Simulation summary

Q: What does GGA-PBEsol give for the band of the O-H stretch of OH bonded to Hf (the 3rd highest in wavenumber of 3 such; one mode per cell) at the reacting site before the step Hf-O-H* + GaMe3 → Hf-O-GaMe2* + CH4 (earlier: HfCl4 binds at O-H and loses Cl as HCl, then H2O replaces the grafted group's Cl with OH, releasing HCl (three times)) on low-cristobalite SiO₂(101) (single-silanol coverage: 4.9 nm⁻²) (1.6 nm² cell) (remark: not checked against measurements; rough, from few k-points)?
A: The in-plane infrared intensity Ix + Iy per cell is 51 km/mol.

Task: estimate the GGA-PBEsol result for the band of the bend of NH bonded to C and two Cu (the highest in wavenumber of 4 such; one mode per cell) at the reacting site after the step aniline → NHPh* + H* (aniline dissociates at a bond to H) on bare Cu(111) (0.9 nm² cell) (remark: not checked against measurements; the product may have lower forms).
Answer: out-of-plane IR intensity per cell 6.3 km/mol